Calculated properties

| Formula | Space group | System | Functional | Remark | Result |
|---|---|---|---|---|---|
| am-InGaZnO4 | - | O atom (neighbours Zn at 1.99 Å (which has 4 O), In at 2.15 Å (4 O), In at 2.18 Å (5 O), In at 2.34 Å (6 O); 1.94 Å from the defect) at an O vacancy (charge +2; the missing O was bonded to 2 In and 2 Zn; nearest metals Zn at 2.0 Å, In at 2.2 Å, In at 2.5 Å, Zn at 2.6 Å and Ga at 3.1 Å) | HSE06 ΔSCF on r2SCAN geometries | not checked against measurements; a learned potential made the glass; includes a lasting rearrangement of the glass; without the cell's charged background, about 0.2 eV higher per unit of positive charge | core-level O 1s binding-energy shift (relative to its element's mean in the defect-free film) 0.35 eV |
| amorphous InGaZnO_x (In/Ga/Zn molar ratio 3/1/2) | - | O atom (of a hydroxyl; neighbours In at 2.11 Å (which has 5 O), In at 2.14 Å (6 O); H at 0.988 Å; 0.99 Å from the defect) at interstitial H (charge +1; as a hydroxyl; nearest metals In at 2.4 Å, In at 2.6 Å, In at 2.8 Å, In at 2.9 Å and In at 3.4 Å) | LAK ΔSCF on r2SCAN geometries | a learned potential made the glass; without the cell's charged background, about 0.2 eV higher per unit of positive charge | core-level O 1s binding-energy shift (relative to its element's mean in the defect-free film) 1.23 eV |
| amorphous InGaZnO_x (In/Ga/Zn molar ratio 5/1/3) | - | O atom (neighbours Ga at 1.89 Å (which has 4 O), Zn at 2.02 Å (4 O), In at 2.24 Å (6 O), In at 2.35 Å (5 O); 3.54 Å from the defect) at an O vacancy holding one H (charge +1; as H on metal; the missing O was bonded to 3 In and 1 Zn; nearest metals Zn at 1.6 Å, In at 2.1 Å, In at 2.6 Å, Zn at 3.0 Å and In at 3.0 Å) | LAK ΔSCF on r2SCAN geometries | not checked against measurements; a learned potential made the glass; without the cell's charged background, about 0.2 eV higher per unit of positive charge | core-level O 1s binding-energy shift (relative to its element's mean in the defect-free film) 0.10 eV |
| (101)-oriented α-cristobalite SiO2 with a single-silanol surface concentration of 4.9 × 10¹⁴ cm⁻² | - | O atom (in C3H11HfO6Ti; bonded to Ti and Hf; accepting an H bond from O) of the adsorbed product of the step Hf-O-H* + Ti(OMe)4 → Hf-O-Ti(OMe)3* + MeOH (earlier: HfCl4 binds at O-H and loses Cl as HCl, then H2O replaces the grafted group's Cl with OH, releasing HCl (three times)), coverage 0.61 × 10¹⁴ cm⁻² | r2SCAN ΔSCF on r2SCAN+rVV10 geometries | not checked against measurements; the product may have lower forms | core-level O 1s binding-energy shift (relative to O bonded to C and Ti in gaseous Ti(OMe)4) -0.76 eV; initial-state part of the O 1s shift (relative to O bonded to C and Ti in gaseous Ti(OMe)4) 0.51 eV; final-state (screening) part of the O 1s shift (relative to O bonded to C and Ti in gaseous Ti(OMe)4) -1.27 eV |
| amorphous Al2O3 surface at a coverage of 7.2 OH per nm² | - | O atom (bonded to C and Hf; accepting an H bond from O; one of 2 alike) of intact adsorbed Hf(OMe)4, coverage 0.90 × 10¹⁴ cm⁻² | HSE06 ΔSCF on r2SCAN+rVV10 geometries | not checked against measurements; one small patch, and a learned potential made the glass; the surface is metastable, as it has a lower form; partly dissociated, with a bond stretched by over 18%; a bond of the surface opens | core-level O 1s binding-energy shift (relative to O bonded to C and Hf in gaseous Hf(OMe)4) -1.11 eV |
| non-crystalline Al2O3 on (001)-oriented In2O3 in the bixbyite structure | - | O atom (bonded to 4 In at 2.15 to 2.22 Å; 4.2 Å from the defect's centre; 2.7 Å into the bixbyite In2O3 from the interface) at an O vacancy with added 2 F (charge 0; 0.8 Å into the amorphous Al2O3 from the interface) in a stack | PBEsol ΔSCF on HSE06 geometries | atoms' shifts narrowly missed their lab check; one small model of the interface; includes a wider rearrangement of the stack | core-level O 1s binding-energy shift (relative to the mean line inside the bixbyite In2O3 without the defect) 0.25 eV; initial-state part of the O 1s shift (relative to the mean line inside the bixbyite In2O3 without the defect) 0.20 eV; final-state (screening) part of the O 1s shift (relative to the mean line inside the bixbyite In2O3 without the defect) 0.05 eV |
| bixbyite In2O3 | Ia-3, #206 | point defect Al_In, charge 0, on the In site with 6 O at 2.18 Å, atom: O with 1 Al at 1.98 Å and 3 In at 2.16 to 2.24 Å, 2.0 Å from the defect | HSE06 ΔSCF on r2SCAN geometries | such values missed their lab check | core-level O 1s binding-energy shift (relative to the perfect crystal) -0.12 eV |
| La2O3 on SiO2 (both amorphous) | - | O atom (bonded to 1 Si at 1.57 Å and 1 La at 2.34 Å with an angle of 120°; 1.3 Å into the amorphous SiO2 from the interface) in a stack | PBEsol ΔSCF on HSE06 geometries | atoms' shifts narrowly missed their lab check; one small model of the interface; includes this model's interface dipole | core-level O 1s binding-energy shift (relative to the mean line inside the amorphous La2O3) 0.72 eV; initial-state part of the O 1s shift (relative to the mean line inside the amorphous La2O3) -0.49 eV; final-state (screening) part of the O 1s shift (relative to the mean line inside the amorphous La2O3) 1.21 eV |
| (111)-oriented CoSi2 with a bare surface ending in the atomic planes Si, Co, Si | - | O atom (bonded to O, and to Si and Co of the surface; one of 2 alike) of intact adsorbed O3, coverage 0.91 × 10¹⁴ cm⁻² | RPBE ΔSCF on r2SCAN+rVV10 geometries | not checked against measurements; at best metastable, as a reacted form is lower | core-level O 1s binding-energy shift (relative to O bonded to O in gaseous O3, after adding the adsorbate-free surface's work function) -4.76 eV |
| amorphous Al2O3 on amorphous InGaZnO4 | - | O atom (bonded to 1 Ga at 1.88 Å, 2 Zn at 2.04 to 2.06 Å and 1 In at 2.32 Å; 6.6 Å into the amorphous InGaZnO4 from the interface) in a stack | PBEsol ΔSCF on HSE06 geometries | atoms' shifts narrowly missed their lab check; one small model of the interface | core-level O 1s binding-energy shift (relative to the mean line inside the amorphous InGaZnO4) 0.46 eV; initial-state part of the O 1s shift (relative to the mean line inside the amorphous InGaZnO4) 0.42 eV; final-state (screening) part of the O 1s shift (relative to the mean line inside the amorphous InGaZnO4) 0.04 eV |
| amorphous SiO2 on amorphous InGaZnO4 (model 2) | - | O atom (bonded to 2 Si at 1.62 to 1.64 Å with an angle of 136°; 2.9 Å from the defect's centre; 6.3 Å into the amorphous SiO2 from the interface) at an O vacancy with added NH (charge 0; 6.3 Å into the amorphous SiO2 from the interface) in a stack | PBEsol ΔSCF on HSE06 geometries | atoms' shifts narrowly missed their lab check; one small model of the interface; includes this model's interface dipole | core-level O 1s binding-energy shift (relative to the mean line inside the amorphous InGaZnO4 without the defect) 1.72 eV; initial-state part of the O 1s shift (relative to the mean line inside the amorphous InGaZnO4 without the defect) -0.05 eV; final-state (screening) part of the O 1s shift (relative to the mean line inside the amorphous InGaZnO4 without the defect) 1.77 eV |
| bare NiSi (010) substrate (Pnma axes, b < a, c) | - | O atom (in C2F3O; bonded to C, and to Si of the surface) of reacted CF3COOH (split into OH (on Si) and C2F3O (on Ni and Si)), coverage 0.89 × 10¹⁴ cm⁻² | PBEsol ΔSCF on r2SCAN+rVV10 geometries | not checked against measurements; the thin slab distorts; the surface is metastable, as it has a lower form; other products may be lower | core-level O 1s binding-energy shift (relative to O bonded to C in gaseous CF3COOH, after adding the adsorbate-free surface's work function) -3.29 eV |
| monoclinic HfO2 | P2_1/c, #14 | (W_Hf–v_Hf) defect complex, charge -2, atom: O with 2 Hf at 1.93 to 2.00 Å, 2.1 Å from the defect | PBEsol ΔSCF on r2SCAN geometries | such values missed their lab check | core-level O 1s binding-energy shift (relative to the same site in the perfect crystal) -1.41 eV; core-level O 1s binding-energy shift (relative to the mean over O's sites in the perfect crystal) -1.64 eV |
| wurtzite GaN | - | (F_N–O_N) defect complex, charge +1, atom: O with 4 Ga at 1.95 to 2.11 Å, part of the defect | PBEsol ΔSCF on r2SCAN geometries | such values missed their lab check | core-level O 1s binding-energy shift (relative to O on N's site at charge +1) -0.47 eV |
| o-HfO2(100) on a-SiO2 | - | O atom (bonded to 2 Si at 1.58 to 1.82 Å with an angle of 89°; 2.4 Å from the defect's centre; 2.3 Å into the amorphous SiO2 from the interface) at interstitial O (charge -2; 4.1 Å into the amorphous SiO2 from the interface) in a stack | HSE06 ΔSCF | atoms' shifts narrowly missed their lab check; one small model of the interface; atoms move off their sites; includes this model's interface dipole; not converged with the cell's size | core-level O 1s binding-energy shift (relative to the mean line inside the orthorhombic HfO2 without the defect) -1.26 eV |
| amorphous InGaZnO_x (In/Ga/Zn molar ratio 2/2/1) | - | O atom (neighbours Zn at 2.06 Å (which has 4 O), In at 2.13 Å (5 O), In at 2.13 Å (5 O), In at 2.19 Å (6 O)), no defects, quench #5 | r2SCAN ΔSCF | not checked against measurements; a learned potential made the glass | core-level O 1s binding-energy shift (relative to its element's mean in the defect-free film) 0.30 eV |
| β-Si3N4 | - | (O_N–v_N) defect complex, charge 0, on the N site with 3 Si at 1.73 Å and the N site with 3 Si at 1.73 to 1.74 Å, atom: O with 2 Si at 1.65 Å, part of the defect | PBEsol ΔSCF on r2SCAN geometries | such values missed their lab check | core-level O 1s binding-energy shift (relative to O on N's site at charge +1) -1.81 eV |
| SiO2 on (110)-oriented Si | - | O atom (bonded to 2 Si at 1.63 to 1.64 Å with an angle of 121°; 2.8 Å from the defect's centre; 2.1 Å into the amorphous SiO2 from the interface) at an O vacancy (charge 0; 2.5 Å into the amorphous SiO2 from the interface) in a stack | HSE06 ΔSCF | atoms' shifts narrowly missed their lab check; one small model of the interface | core-level O 1s binding-energy shift (relative to the mean line inside the amorphous SiO2 without the defect) -0.77 eV |
| amorphous Ga-Zn oxide (Ga:Zn = 1:1) | - | O atom (neighbours Ga at 1.86 Å (which has 4 O), Ga at 1.94 Å (3 O), Zn at 1.94 Å (4 O); 3.08 Å from the defect) at an O vacancy (charge 0; the missing O was bonded to 1 Ga and 2 Zn; nearest metals Ga at 1.4 Å, Zn at 1.6 Å, Zn at 2.2 Å, Ga at 3.1 Å and Ga at 3.5 Å) | LAK ΔSCF on r2SCAN geometries | not checked against measurements; a learned potential made the glass | core-level O 1s binding-energy shift (relative to its element's mean in the defect-free film) -0.07 eV |
| HfZrO4 | Pc | Au on Hf's site, polar orthorhombic phase, Hf and Zr in alternate (001) planes, charge -3, atom: O with 1 Au at 2.02 Å, 2 Zr at 2.05 to 2.50 Å, 1 Hf at 2.19 Å and 2 O at 2.44 to 2.48 Å, 2.0 Å from the defect | r2SCAN ΔSCF | such values missed their lab check | core-level O 1s binding-energy shift (relative to the same site in the perfect crystal) -0.22 eV; core-level O 1s binding-energy shift (relative to the mean over O's sites in the perfect crystal) -0.44 eV; initial-state part of the O 1s shift (relative to the same site in the perfect crystal) 0.05 eV; final-state (screening) part of the O 1s shift (relative to the same site in the perfect crystal) -0.27 eV |
| monoclinic ZrO2 | - | (Ge_Zr–F_i) defect complex, charge -3, atom: O with 1 Ge at 1.94 Å, 2 Zr at 2.07 to 2.12 Å and 1 F at 2.47 Å, 1.9 Å from the defect | PBEsol ΔSCF on r2SCAN geometries | such values missed their lab check | core-level O 1s binding-energy shift (relative to the same site in the perfect crystal) -0.66 eV; core-level O 1s binding-energy shift (relative to the mean over O's sites in the perfect crystal) -0.88 eV |